Cu2O(100) slab with 5.6 bridge-bonded OH per nm² (native Cu oxide model), reaction O-H* + TiCl4 → O-TiCl3* + HCl, at a gas pressure of 10 Pa, in a 1.43 nm² simulation cell
functional: transition-state theory on optB88-vdW//r2SCAN+rVV10
remark: r2SCAN+rVV10 missed its lab check on sticking probabilities; includes a rearrangement of the surface; with estimated vibrations
Arrhenius E_a of the reaction from the adsorbed state at 250 °C: 0.43 eV
log10(k/s⁻¹) from the adsorbed state at 250 °C: 8.1

a-HfO2 (6.7 OH/nm²), reaction [C4H4N]* + HfCp(NMe2)3 → NMe2* + [C4H4N]Hf(C5H5)(NMe2)2 (HfCp(NMe2)3 = (cyclopentadienyl)tris(dimethylamido)hafnium) at a full inhibitor layer of pyrrole (bound by pyrrole + OH* → C4H4N* + H2O; 3.3 per nm²), less one molecule per cell,, at a gas pressure of 10 Pa, in a 1.19 nm² simulation cell
functional: transition-state theory on HSE06-D3(BJ)//r2SCAN+rVV10
remark: not checked against measurements; from a constrained structure, not a true saddle; one patch of a glass that a learned potential made; with estimated vibrations
Arrhenius E_a of the reaction from the adsorbed state at 250 °C: 1.36 eV
log10(k/s⁻¹) from the adsorbed state at 250 °C: -2.7
base-10 logarithm of the reverse rate coefficient in s⁻¹ at 250 °C: 1.3
log10 of the reactive uptake coefficient at 250 °C: -7.5

amorphous SiO2 with 4.1 OH per nm², reaction O-H* + SiMe3(NHSiMe3) → O-SiMe3* + SiMe3(NH2) (SiMe3(NHSiMe3) = hexamethyldisilazane), 1.45 nm² cell, gas at 10 Pa
functional: transition-state theory on rev-vdW-DF2//r2SCAN+rVV10
remark: this method missed its lab check on sticking probabilities; one patch of a glass that a learned potential made; the reference surface relaxed to a lower form; the slab has a lower form
Arrhenius E_a of the reaction from the adsorbed state at 250 °C: 0.61 eV
log10(k/s⁻¹) from the adsorbed state at 250 °C: 5.6
base-10 logarithm of the reverse rate coefficient in s⁻¹ at 250 °C: 4.0
log10 of the reactive uptake coefficient at 250 °C: -3.6

a-Al2O3 (7.2 OH/nm²), reaction Mo(CO)6 → Mo(CO)5* + CO at a full inhibitor layer of butyl(dimethylamino)dimethylsilane (bound by SiMe2(nBu)(NMe2) + H* → SiC6H15* + C2H7N; 2.7 per nm²), less one molecule per cell,, at a gas pressure of 10 Pa, in a 1.11 nm² simulation cell
functional: transition-state theory on r2SCAN+rVV10
remark: not checked against measurements; one patch of a glass that a learned potential made; the reference layer relaxed to a lower form; the slab has a lower form; with estimated vibrations
Arrhenius E_a of the reaction from the adsorbed state at 250 °C: 1.57 eV
log10 of the frequency factor for reaction of the adsorbed molecule in s⁻¹ at 250 °C: 12.3
log10(k/s⁻¹) from the adsorbed state at 250 °C: -2.8
base-10 logarithm of the reverse rate coefficient in s⁻¹ at 250 °C: 4.6
log10 of the reactive uptake coefficient at 250 °C: -15.8

bare tungsten(110), reaction Mo(PhEt)2 → C16H19Mo* + H* (by C-H scission; Mo(PhEt)2 = bis(ethylbenzene)molybdenum) at a full inhibitor layer of 3-hexyne (bound by hexyne → C6H9* + ½ H2; 3.4 per nm²), at a gas pressure of 10 Pa, in a 1.48 nm² simulation cell
functional: transition-state theory on rev-vdW-DF2//r2SCAN+rVV10
remark: not checked against measurements; with estimated vibrations
Arrhenius E_a of the reaction from the adsorbed state at 250 °C: 1.70 eV
log10(k/s⁻¹) from the adsorbed state at 250 °C: -4.8
base-10 logarithm of the reverse rate coefficient in s⁻¹ at 250 °C: 8.3

AlN(0001) fully covered by NH2 and NH3 in a 3:1 ratio, one per top Al site, reaction N-H* + Ru(EtCp)2 → N-Ru(EtCp)* + EtCpH (Ru(EtCp)2 = bis(ethylcyclopentadienyl)ruthenium), at a gas pressure of 10 Pa, in a 1.00 nm² simulation cell
functional: transition-state theory on optB88-vdW//r2SCAN+rVV10
remark: r2SCAN+rVV10 missed its lab check on sticking probabilities; a lower path may exist; crowded by its periodic images; the polar slab has an unscreened field
Arrhenius E_a of the reaction from the adsorbed state at 250 °C: 3.25 eV
log10(k/s⁻¹) from the adsorbed state at 250 °C: -18.4

bare TiN(100) surface, reaction MoOCl4 → MoOCl3* + Cl* at a full inhibitor layer of butanethiol (bound by BuSH → C4H9S* + ½ H2; 5.6 per nm²), less one molecule per cell,, at a gas pressure of 10 Pa, in a 1.78 nm² simulation cell
functional: transition-state theory on optB88-vdW//r2SCAN+rVV10
remark: not checked against measurements; from a constrained structure, not a true saddle; the adsorbed precursor is ionized, so this holds only at about one per cell; the inhibitors move aside, over an unknown barrier; the reference layer relaxed to a lower form; the top may be a constrained point on the way into the layer; with estimated vibrations
Arrhenius E_a of the reaction from the adsorbed state at 400 °C: 0.31 eV
log10(k/s⁻¹) from the adsorbed state at 400 °C: 9.9
base-10 logarithm of the per-site forward rate in s⁻¹ at 400 °C, assuming no reverse reaction: 4.1

a-Si3N4 (F: 4.3 nm⁻², NH: 4.3 nm⁻²), reaction Ru(tmm)(CO)3 → Ru(tmm)(CO)2* + CO (Ru(tmm)(CO)3 = tricarbonyl(trimethylenemethane)ruthenium), at a gas pressure of 10 Pa, in a 1.16 nm² simulation cell
functional: transition-state theory on HSE06-D3(BJ)//r2SCAN+rVV10
remark: r2SCAN+rVV10 missed its lab check on sticking probabilities; its edge-sharing tetrahedra may be unusually reactive; one patch of a glass that a learned potential made; the slab has a lower form; with estimated vibrations
Arrhenius E_a of the reaction from the adsorbed state at 250 °C: 1.97 eV
log10(k/s⁻¹) from the adsorbed state at 250 °C: -5.7
base-10 logarithm of the reverse rate coefficient in s⁻¹ at 250 °C: 5.8
log10 of the reactive uptake coefficient at 250 °C: -16.5